First-principles data

With r²SCAN on r²SCAN+rVV10 geometries, we obtain for a surface Mo atom (bonded to 10 Mo, and to C and Co of the adsorbate; 0.1 Å above the adsorbate-free surface's top heavy atom; one of 2 alike) beside intact adsorbed CoCp(CO)2 on clean (110) surface of molybdenum (coverage 0.89 per nm²) a Bader atomic charge q(Mo) in the electronic ground state of 0.24 e and a Bader charge on core-ionised Mo, counting the hole's positive charge of -0.21 e.